DFT results

crystal  symmetry  case  functional  remark  result
m-HfO₂  -  Nb_Hf-S_O associate, in its lowest form at each charge  r2SCAN  not checked against measurements  relaxation volume of the defect with charge 0 2.4 Å³
cubic Y₂O₃  -  Al_Y-v_O associate, in its lowest form at each charge  HSE06  not checked against measurements  relaxation volume for q = +2, E_F at the VBM -11.9 Å³; trace of the relaxation volume tensor for q = +2, E_F at the CBM -2.7 Å³; minimum dE_f/dε over defect orientations for biaxial tensile strain in the (001) plane, q = +2, E_F at the VBM 109 meV/%; biaxial strain coefficient of the defect formation energy ((001) plane, tensile positive), highest value over all orientations, charge state +2, Fermi energy at the valence-band edge 120 meV/%; strain derivative of the defect formation energy for uniaxial stress along [110] (tensile strain positive), charge state +2, E_F at the VBM, minimum over defect orientations 3 meV/%; max ∂E_form/∂ε for [110] uniaxial stress, tension positive, maximum taken over orientations, charge state q = +2, ε_F = VBM 94 meV/%
HfSiO4  I41/amd  Fe on Hf's site, in its lowest form at each charge  HSE06  the spin is unsure; not checked against measurements  relaxation volume of the defect with charge 0 -2.1 Å³
theta-Al₂O₃  -  Gaᵢ, in the lowest form on its migration path  HSE06  a rival form or path lies close; not checked against measurements  relaxation volume for q = +3, E_F at the VBM 15.0 Å³; trace of the relaxation volume tensor for q = +3, E_F at the CBM 36.9 Å³
4H-SiC  P63mc  Mg on Si's site next to P on Si's site, in its lowest form at each charge  DD-r2SCAN  not checked against measurements  relaxation volume of the defect with charge 0 4.8 Å³; biaxial strain coefficient of the formation energy, (001) plane, tensile strain positive, charge state q = 0 -128 meV/%; strain sensitivity of the defect formation energy under [100] uniaxial tensile stress, signed minimum over orientations (q = 0) -97 meV/%; dE_f/dε for uniaxial stress ∥ [100] (ε > 0 in tension, q = 0, max. over orientations) -22 meV/%
HfSi2  Cmcm  interstitial N next to a vacancy of Hf  r2SCAN  -  relaxation volume in a 216-site supercell -2.2 Å³; shortest defect–Si distance 1.77 angstrom; distance from the N defect atom to the center of the vacant site 1.65 angstrom; net atomic charge of the N defect atom from Bader analysis -2.38 e
HfB₂  P6/mmm  Fᵢ, most stable site, F next to 3 Hf and 8 B  r2SCAN  rough, from a coarse k-mesh  V_rel 12.4 Å³
rhombohedral perovskite LaAlO₃  -  Mg_Al-N_O associate, in its lowest form at each charge  r2SCAN  rough, as the host's stress is far from linear; not checked against measurements  relaxation volume for q = +3, E_F at the VBM 18.2 Å³; trace of the relaxation volume tensor for q = +3, E_F at the CBM 15.4 Å³
wurtzite GaN  P63mc  Be on Ga's site next to Fe on Ga's site, in its lowest form at each charge  DD-r2SCAN  not checked against measurements  relaxation volume for q = -1, E_F at the VBM -5.5 Å³; trace of the relaxation volume tensor for q = -1, E_F at the CBM -11.6 Å³; ∂E^f/∂ε_biax, (001) plane, tensile ε > 0, q = -1, E_F = VBM 134 meV/%; strain derivative of the defect formation energy for uniaxial stress along [100] (tensile strain positive), charge state -1, E_F at the VBM, minimum over defect orientations 44 meV/%; max ∂E_form/∂ε for [100] uniaxial stress, tension positive, maximum taken over orientations, charge state q = -1, ε_F = VBM 47 meV/%
zincblende GaP  F4̄3m  Ir_Ga, in its lowest form at each charge  r2SCAN  the spin is unsure; not checked against measurements  relaxation volume for q = -1, E_F at the VBM -3.1 Å³; trace of the relaxation volume tensor for q = -1, E_F at the CBM 0.0 Å³; ∂E^f/∂ε_biax, (001) plane, tensile ε > 0, q = -1, E_F = VBM 19 meV/%; strain derivative of the defect formation energy under uniaxial tension along [110], charge state -1, Fermi level at the VBM 9 meV/%
Si-I  -  Pt_Si-S_Si associate, in its lowest form at each charge  r2SCAN  -  relaxation volume for q = +1, E_F at the VBM -3.8 Å³; trace of the relaxation volume tensor for q = +1, E_F at the CBM -6.6 Å³; minimum dE_f/dε over defect orientations for biaxial tensile strain in the (001) plane, q = +1, E_F at the VBM -18 meV/%; biaxial strain coefficient of the defect formation energy ((001) plane, tensile positive), highest value over all orientations, charge state +1, Fermi energy at the valence-band edge 53 meV/%; strain derivative of the defect formation energy for uniaxial stress along [110] (tensile strain positive), charge state +1, E_F at the VBM, minimum over defect orientations -35 meV/%; max ∂E_form/∂ε for [110] uniaxial stress, tension positive, maximum taken over orientations, charge state q = +1, ε_F = VBM 84 meV/%